DFT results

[PBEsol] isolated Ir adatom at a close-packed step edge of Al(100) (remark: the same calculation in r2SCAN+rVV10 missed its lab check on metal adatoms; the adatom is metastable, as it's lower once it enters or rearranges the surface): adsorption energy at the step's foot, from the free atom (negative if bound) = -9.152 eV